According to r2SCAN, InBi (Fm-3m) has a density of 8.77 g/cc, a cohesive energy Ec of 2.32 eV per atom and a D(EF) of 0.629 per eV per atom.

At the r2SCAN level, perovskite NiLaO3 (R-3c) shows a density of 7.23 g/cc, a cohesive energy Ec of 5.89 eV per atom and a D(EF) of 0.12 per eV per atom. In experiments on it, the density is 7.219 g/cm³ (rhombohedral).

According to r2SCAN, CaSi2B2O8 (P-1) has a density of 3.77 g/cc, a signed distance to the hull of all other phases (positive above) of 161 meV/atom and a cohesive energy Ec of 6.37 eV per atom. In the lab, CaSi2B2O8 (danburite, Pnma) shows a density of 3 g/cm³ (298 K, specific gravity).

At the r2SCAN+U level, barium monoferrite (P6_3) shows a density of 4.61 g/cc and a signed distance to the hull of all other phases (positive above) of 12 meV/atom. Measurements on BaFe2O4 (hexagonal, P63/mmc) find a density of 4.78 g/cm³ (298 K, X-ray).

At the r2SCAN+rVV10 level, NbKSe2 (P-6m2) shows a density of 5.34 g/cc, a signed distance to the hull of all other phases (positive above) of 12 meV/atom and a cohesive energy Ec of 4.47 eV per atom.

At the r2SCAN level, PbSr2 (Pnma) shows a density of 5.35 g/cc, a signed distance to the hull of all other phases (positive above) of 33 meV/atom and a cohesive energy Ec of 2.82 eV per atom.

According to r2SCAN, RhPd2Sn4 (R-3m) has a density of 8.99 g/cc, a signed distance to the hull of all other phases (positive above) of 61 meV/atom, a cohesive energy Ec of 4.21 eV per atom and a D(EF) of 0.34 per eV per atom.

At the r2SCAN level, GaY4Se3 (I4/mmm) shows a density of 5.63 g/cc, a signed distance to the hull of all other phases (positive above) of 8 meV/atom, a cohesive energy Ec of 5.13 eV per atom and a D(EF) of 0.32 per eV per atom.

According to r2SCAN+rVV10, SbAsO4 (P2_1/m) has a density of 4.94 g/cc, a signed distance to the hull of all other phases (positive above) of 30 meV/atom and a cohesive energy Ec of 4.29 eV per atom.

According to r2SCAN, BeNi2Y3B6 (Cmmm) has a density of 5.56 g/cc, a signed distance to the hull of all other phases (positive above) of 51 meV/atom, a cohesive energy Ec of 5.76 eV per atom and a D(EF) of 0.29 per eV per atom.

According to r2SCAN, NiFeGe2P6 (C2) has a density of 4.72 g/cc, a signed distance to the hull of all other phases (positive above) of 172 meV/atom, a cohesive energy Ec of 3.89 eV per atom and a D(EF) of 0.27 per eV per atom.

At the r2SCAN level, AlIrSi6 (R-3) shows a density of 4.95 g/cc and a cohesive energy Ec of 5.01 eV per atom.

At the r2SCAN+U level, Bi3Fe5O12 (R3c) shows a density of 7.67 g/cc and a signed distance to the hull of all other phases (positive above) of 76 meV/atom.

At the r2SCAN level, Ti3Al8N12 (P31m) shows a density of 3.55 g/cc, a signed distance to the hull of all other phases (positive above) of 134 meV/atom and a cohesive energy Ec of 5.88 eV per atom.

According to r2SCAN+rVV10, TlScTe2 (R-3m) has a density of 6.70 g/cc, a signed distance to the hull of all other phases (positive above) of -50 meV/atom and a cohesive energy Ec of 3.95 eV per atom.

At the PBEsol level, U2Cr2C3 (C2/m) shows a density of 12.54 g/cc, a signed distance to the hull of all other phases (positive above) of -95 meV/atom and a D(EF) of 0.88 per eV per atom.

According to r2SCAN, tungsten tetraboride (P6_3/mmc) has a density of 9.13 g/cc, a signed distance to the hull of all other phases (positive above) of 9 meV/atom, a cohesive energy Ec of 6.77 eV per atom and a D(EF) of 0.09 per eV per atom.

At the r2SCAN level, 2H-molybdenum ditelluride (P6_3/mmc) shows a density of 7.20 g/cc, a signed distance to the hull of all other phases (positive above) of -68 meV/atom and a cohesive energy Ec of 3.69 eV per atom. Measurements on it find a density of 7.7 g/cm³ (hexagonal, 298 K) and a cohesive energy of 4.05 eV per atom (heats of formation).

At the r2SCAN level, SnGeTe2 (Pmc2_1) shows a density of 5.84 g/cc, a signed distance to the hull of all other phases (positive above) of 45 meV/atom and a cohesive energy Ec of 3.04 eV per atom.

At the r2SCAN level, BeSiAsP (Pmm2) shows a density of 3.35 g/cc, a signed distance to the hull of all other phases (positive above) of 17 meV/atom and a cohesive energy Ec of 4.04 eV per atom.

According to r2SCAN+rVV10, Au3PbRbSi2Te6 (P312) has a density of 6.66 g/cc, a signed distance to the hull of all other phases (positive above) of 30 meV/atom and a cohesive energy Ec of 3.36 eV per atom.

At the r2SCAN level, CoAl5B6O18 (P2_1/c) shows a density of 3.83 g/cc, a signed distance to the hull of all other phases (positive above) of 12 meV/atom and a cohesive energy Ec of 6.48 eV per atom.

According to r2SCAN+rVV10, NbNaSiO5 (P2_1/c) has a density of 3.86 g/cc, a signed distance to the hull of all other phases (positive above) of -13 meV/atom and a cohesive energy Ec of 6.27 eV per atom.

According to r2SCAN, Pd2Ba3S (Cmmm) has a density of 5.63 g/cc, a signed distance to the hull of all other phases (positive above) of 50 meV/atom, a cohesive energy Ec of 4.03 eV per atom and a D(EF) of 0.17 per eV per atom.